HSE06 run on c-indium oxide, Hf–Zn defect pair (Hf_In–Zn_In), charge +1, spin 1/2, on the In site with 6 O at a mean 2.19 Å and the In site with 6 O at a mean 2.19 Å, about C1 symmetry, nucleus: In with 6 O at 2.12 to 2.43 Å, 2.43 Å from the atom with the most spin (remark: a lower, rearranged state exists; the isotropic part lacks core polarization) finished: smallest-magnitude principal value of the ¹¹⁵In hyperfine tensor = -178 MHz, A(¹¹⁵In) principal value (second largest in magnitude) = -183 MHz, principal ¹¹⁵In hyperfine coupling constant of largest magnitude = -185 MHz